[Ce(C3H2O4)(H2O)8]⁺(aq), tricapped trigonal prismatic, doublet, ligand bound by 1 carboxyl O; ligand, in any protonation state: malonate
functional: B3LYP-D4/C-PCM with 12 explicit outer waters
average distance from cerium to the coordinated carboxyl oxygen: 2.431 Å
mean Ce–O(aqua) distance: 2.647 Å
nHB donated to outer-shell waters: 10
number of H-bonds accepted by the solute from the outer waters: 9

uncharged aqueous species [Ce(C3H2O4)(OH)(H2O)6], dodecahedral, doublet, ligand bound by 1 carboxyl O; ligand, in any protonation state: malonate
functional: B3LYP-D4/C-PCM with 12 explicit outer waters
average distance from cerium to the coordinated carboxyl oxygen: 2.450 Å
mean Ce–O(hydroxo) distance: 2.392 Å
mean Ce–O(aqua) distance: 2.619 Å
nHB donated to outer-shell waters: 10
number of H-bonds accepted by the solute from the outer waters: 9